Computed values

At the r2SCAN+rVV10 level, rock salt InN (uniaxial [111] strain of +1%) shows a calculated band gap of 0.37 eV. Measurements on unstrained InN (wurtzite, P63mc) find a band gap of 0.7 eV (298 K, approximate).
At the sX-LDA level, CsRb2InBr3Cl (space group Pm) (+0.8% biaxial strain in the (001) plane) shows a calculated band gap of 3.61 eV.
At the HSE12s level, V3PdN (space group Pm-3m) shows a calculated band gap of 0.00 eV.
According to PBEsol, HfGa2Al (space group #139) (constrained to the TaGa2Al lattice) has a resistivity from phonons at 300 K (in the basal plane) of 9.753 μΩ cm, a resistivity from phonons at 300 K (along c) of 9.445 μΩ cm, an electron-phonon coupling constant λ of 0.221 and an electrons' mean free path at 300 K of 15.99 nm.